We ran PET-OMAD-S (machine-learned potential) on HfZrO4 [I41/a] and found that its bulk modulus K is 182 GPa.
When CaPb2SnTe4 [P4/mmm] (biaxial ε∥ = -2.4%, (001) plane) is calculated with r2SCAN, the softest optical mode frequency at q = 0 (negative if unstable) is 26.51 cm⁻¹.
We ran N12 on Ba2SH2 [I4/mmm] (remark: without LO-TO splitting) and found that its highest optical phonon frequency at Γ is 888 cm⁻¹.
When CsBiTe2 [R-3m] is calculated with TASK (remark: doubtful), the hole conductivity effective mass (directional harmonic mean) is 0.725 m_e.